{"compound": "LuSi", "space_group": "Cmcm, No. 63", "system": "(110) top surface, current in that plane and perpendicular to [001], single crystal with fully diffuse surfaces", "method": "r2SCAN + a Boltzmann size-effect model", "remark": "not checked against measurements; its bulk resistivity comes from a calculation that missed its lab check", "ρ(295 K) of a square wire, w = h = 5 nm [μΩ·cm]": 121, "ρ(295 K) of a square wire, w = h = 10 nm [μΩ·cm]": 76.2, "ρ(295 K) of a square wire, w = h = 20 nm [μΩ·cm]": 53.9}
{"compound": "L12 LaSn3", "space_group": "Pm-3m, No. 221", "system": "(111) top surface, current along [10-1], single crystal with fully diffuse surfaces", "method": "r2SCAN + a Boltzmann size-effect model", "remark": "not checked against measurements; its bulk resistivity comes from a calculation that missed its lab check; the lattice has imaginary phonons at 295 K in one or more functionals", "ρ(295 K) of a square wire, w = h = 5 nm [μΩ·cm]": 44.4, "ρ(295 K) of a square wire, w = h = 10 nm [μΩ·cm]": 35.4, "ρ(295 K) of a square wire, w = h = 20 nm [μΩ·cm]": 30.9}
{"compound": "α-Pt2Si", "system": "averaged over orientations, single crystal with fully diffuse surfaces", "method": "r2SCAN+SOC + a Boltzmann size-effect model", "remark": "not checked against measurements; its bulk resistivity comes from a calculation that missed its lab check", "ρ(295 K) of a square wire, w = h = 5 nm [μΩ·cm]": 35.5, "ρ(295 K) of a square wire, w = h = 10 nm [μΩ·cm]": 20.7, "ρ(295 K) of a square wire, w = h = 20 nm [μΩ·cm]": 13.0, "ρ(295 K) of a square wire, w = h = 50 nm [μΩ·cm]": 8.29}
{"compound": "YRh2Si2", "space_group": "I4/mmm, No. 139", "system": "(100) top surface, current in that plane and perpendicular to [010], single crystal with fully diffuse surfaces", "method": "r2SCAN + a Boltzmann size-effect model", "remark": "not checked against measurements; its bulk resistivity comes from a calculation that missed its lab check", "ρ(295 K) of a square wire, w = h = 5 nm [μΩ·cm]": 29.4, "ρ(295 K) of a square wire, w = h = 10 nm [μΩ·cm]": 20.5, "ρ(295 K) of a square wire, w = h = 20 nm [μΩ·cm]": 16.1}
{"compound": "Ni2B", "space_group": "I4/mcm", "system": "(101) top surface, current in that plane and perpendicular to [11-1], single crystal with fully diffuse surfaces", "method": "r2SCAN + a Boltzmann size-effect model", "remark": "not checked against measurements; its bulk resistivity comes from a calculation that missed its lab check", "ρ(295 K) of a square wire, w = h = 5 nm [μΩ·cm]": 29.4, "ρ(295 K) of a square wire, w = h = 10 nm [μΩ·cm]": 18.9, "ρ(295 K) of a square wire, w = h = 20 nm [μΩ·cm]": 13.7}
{"compound": "L12 Al3Sc", "system": "(111) top surface, current along [10-1], single crystal with fully diffuse surfaces", "method": "r2SCAN + a Boltzmann size-effect model", "remark": "not checked against measurements; its bulk resistivity comes from a calculation that missed its lab check", "ρ(295 K) of a square wire, w = h = 5 nm [μΩ·cm]": 27.2, "ρ(295 K) of a square wire, w = h = 10 nm [μΩ·cm]": 17.0, "ρ(295 K) of a square wire, w = h = 20 nm [μΩ·cm]": 11.7}
{"compound": "Mo2CoB2", "space_group": "Immm", "system": "(011) top surface, current in that plane and perpendicular to [100], single crystal with fully diffuse surfaces", "method": "r2SCAN + a Boltzmann size-effect model", "remark": "not checked against measurements; its bulk resistivity comes from a calculation that missed its lab check", "ρ(295 K) of a square wire, w = h = 5 nm [μΩ·cm]": 48.0, "ρ(295 K) of a square wire, w = h = 10 nm [μΩ·cm]": 35.5, "ρ(295 K) of a square wire, w = h = 20 nm [μΩ·cm]": 29.3}
{"compound": "ZrIr", "space_group": "Cmcm, No. 63", "system": "averaged over orientations, single crystal with fully diffuse surfaces", "method": "r2SCAN + a Boltzmann size-effect model", "remark": "not checked against measurements; its bulk resistivity comes from a calculation that missed its lab check", "ρ(295 K) of a square wire, w = h = 5 nm [μΩ·cm]": 78.8, "ρ(295 K) of a square wire, w = h = 10 nm [μΩ·cm]": 50.0, "ρ(295 K) of a square wire, w = h = 20 nm [μΩ·cm]": 35.3, "ρ(295 K) of a square wire, w = h = 50 nm [μΩ·cm]": 26.5}